Mg4CuGa in C2/c, neutral Mg interstitial, 24-atom cell, from the pure elements; LDA (remark: doubtful: it includes the strain energy of another functional's geometry); formation enthalpy: 0.85 eV
orthorhombic SnGe2Si4 in Imm2, V_Si^{×} defect (site 7 of 8), 28-atom cell, μ_i = μ_i(pure element); PBEsol; formation enthalpy: 1.90 eV
TaPd5Al in P4/mmm, neutral He interstitial, 28-atom cell, from the pure elements; PET-OMat-S (machine-learned potential); formation enthalpy: 1.24 eV
HfNi4Si2 in P42/mnm, neutral Hf-on-Ni antisite, 28-atom cell, from the pure elements; PET-OMat-S (machine-learned potential); formation enthalpy: 1.05 eV
monoclinic Fe4CoNi11 in C2/m, V_Fe^{×} defect (next to 1 Co and 11 Ni), 48-atom cell, μ_i = μ_i(pure element); PET-OMat-S (machine-learned potential); formation enthalpy: 1.78 eV
Sc2HfN3 in P-3m1, neutral Hf vacancy, 24-atom cell, from the pure elements; PBEsol; formation enthalpy: 5.87 eV
hexagonal Ta4Co3 in P6/mmm, B_i^{×} defect, supercell of 28 atoms, under cobalt-rich conditions; LDA (remark: doubtful: it includes the strain energy of another functional's geometry); formation enthalpy: -0.08 eV
trigonal Pt2S2SeTe in P3m1, V_S^{×} defect (site 4 of 4), 36-atom cell, μ_i = μ_i(pure element); r2SCAN (remark: doubtful: it includes the strain energy of another functional's geometry); formation enthalpy: 1.20 eV
monoclinic Sn3Ge5Se3Te5 in Pm, Sn_i^{×} defect, 32-atom cell, μ_i = μ_i(pure element); PBEsol (remark: doubtful); formation enthalpy: 1.07 eV
cubic Nb3V in Fm-3m, v_Nb^{×} defect (next to 8 Nb), supercell of 32 atoms, under vanadium-rich conditions; TM (remark: doubtful: it includes the strain energy of another functional's geometry); formation enthalpy: 1.93 eV
YCrO4F in C2/m, neutral Cr vacancy, 28-atom cell, from the pure elements; WC (remark: doubtful: it includes the strain energy of another functional's geometry); formation enthalpy: 9.68 eV
monoclinic Cd4ZnS3Se2 in Cm, H_i^{×} defect, 30-atom cell, μ_i = μ_i(pure element); HSE06 (remark: doubtful: it includes the strain energy of another functional's geometry); formation enthalpy: 2.26 eV